Simulation summary

a 4-atom Bi cluster on bare ZrN(100) (lowest form found, unreacted with the surface) was studied in r²SCAN+rVV10 (remark: this method missed its lab check; the program warned about an electronic state), where its ΔE for detaching one adatom to infinite separation on the surface equals 0.21 eV.